Simulation summary

Task: estimate the r2SCAN+D3(BJ) result for C3H2F6O4S2 (space group P21) (at 4 GPa) (remark: doubtful: two programs disagree under rVV10).
Answer: CBM effective mass 3.43 m0

Task: estimate the SevenNet-l3i5 (machine-learned potential) result for Au1 Cs2 H5 (space group I4mm, #107).
Answer: volume per atom 23.0 Å3/atom

Q: What does r2SCAN0 give for Ag2BrI (space group P4/mmm)?
A: The calculated electronic band gap is 2.69 eV.

Q: What does MACE-MPA-0 (machine-learned potential) give for Al1 Ga1 Sb2 (space group Cm, #8) (remark: without LO-TO splitting)?
A: The highest optical phonon frequency at Γ is 201 cm-1.

Q: What does optPBE-vdW give for TiPtGeSi (space group Pmn21)?
A: The volume per atom is 16.3 Å3/atom.

Q: What does r²SCAN give for CoPtPd2 (space group Pmm2)?
A: The volume per atom is 14.2 Å3/atom.

Task: estimate the HSE06+D3(BJ) result for C8H9NOS (space group P-1, #2) (at 1.5 GPa) (remark: doubtful).
Answer: CBM effective mass 3.59 m0

Task: estimate the GFN1-xTB (tight binding) result for Nb2WMoSe8 (space group Pmm2) (remark: doubtful: it relaxed to a cell whose proportions differ from the given one's by over 8%).
Answer: density of states within about 0.4 eV of the Fermi energy 0.574 states/eV per atom

Task: estimate the GGA-PBEsol result for Ni1 Pt4 Ru1 Si4 (space group Amm2, #38) (remark: doubtful).
Answer: density of states within about 0.2 eV of the Fermi energy 0.407 states/eV per atom

Task: estimate the r²SCAN result for La1 Mg2 P3 Zn1 (space group P63/mmc, #194).
Answer: volume per atom 22.7 Å3/atom

Task: estimate the PET-OMat-S (machine-learned potential) result for As3 Cu1 Ge2 (space group Imm2, #44).
Answer: lowest optical phonon frequency at Γ (imaginary shown as negative) 61.43 cm-1

Q: What does AM05 give for Al1 Au1 Se4 Sn1 (space group P1, #1) (remark: doubtful: it includes the strain energy of another functional's geometry)?
A: The energy relative to the ordered I-4 structure is 24.51 meV/atom.